Calculated properties

## NO/Ru(0001), slab area 1.02 × 10⁻¹⁴ cm² per cell
rev-vdW-DF2 results
remark: lies above a mixture of thinner and denser layers in rev-vdW-DF2
adsorption energy per adsorbate averaged over the adlayer, 5.9 per square nanometre, negative if bound: -2.68 eV